interstitial H at the (110) twin boundary in monoclinic HfO2, most stable interstitial site, charge -1, one solute atom per 1.15 nm² | r²SCAN (remark: not checked against measurements; no finite-size charge correction) | segregation energy relative to an interstitial site in bulk HfO2 (negative = favourable) -0.37 eV